crystal	space group	case	method	result
Ge3STe2	I4/mmm, no. 139	-	MACE-MPA-0 (machine-learned potential)	VRH shear modulus G 29.94 GPa; aggregate Young's modulus Y (VRH) 75.55 GPa; C11 93.69 GPa; C12 56.54 GPa; C13 12.88 GPa; C33 123.7 GPa
ordered Ta0.5Nb0.5N	Imm2, no. 44	-	DFT-PBEsol	m_e* 0.46 m₀
cubic MnZrF6	Fm-3m	-	DFT-PBE	VRH shear modulus G 24.48 GPa; aggregate Young's modulus Y (VRH) 65.72 GPa; C11 149.0 GPa; C12 29.88 GPa; C44 12.15 GPa; largest atomic spin magnetic moment 4.220 Bohr magnetons
rock-salt NbC	Fm-3m	-2.4% biaxial strain in the (001) plane, other dimensions held	DFT-PBEsol	density of states N(E) averaged over approximately E_F ± 0.2 eV 0.340 states/eV per atom; mean Fermi velocity ⟨v_F⟩ 8.503 10⁵ m/s; ΔE vs. the undeformed cell 37.52 meV per atom; direction-averaged in-plane stress σ_ip (positive for tension) -23.54 GPa